DFT results

HSE06 hybrid DFT gives an O dangling bond (backed by one Si) with added CH3 near the interface of SiO2 on Si0.75Ge0.25(001) strained to Si (within non-crystalline SiO2, 5.4 Å from interface no. 1) (remark: one site in one model; has a partly filled orbital; the site was built around H, so may be tight; a lower structure may be missing; not checked against measurements) a binding energy (positive if bound) relative to a free CH3 radical (charge 0 before and after) of 4.13 eV.